## ScRhPt₂ (space group P4/mmm, no. 123), neutral Pt vacancy, supercell size: 32 atoms
r²SCAN results
density of states within about 0.4 eV of the Fermi energy: 0.776 states/eV per atom

## Sr$_2$RuCuZn$_6$ (space group C2/m)
r2SCAN+SOC results
density of states within about 0.4 eV of the Fermi energy: 0.420 states/eV per atom

## NiAu$_2$In (space group P4/mmm)
r²SCAN results
density of states within about 0.4 eV of the Fermi energy: 0.449 states/eV per atom

## ordered Hf$_{0.5}$Ti$_{3.5}$Mo$_3$ (space group Pm)
GGA-PBEsol results
density of states within about 0.4 eV of the Fermi energy: 1.455 states/eV per atom
mixing energy relative to Ti$_4$Mo$_3$ and Hf$_4$Mo$_3$ in the R$\bar{3}$m structure: 1.668 meV per atom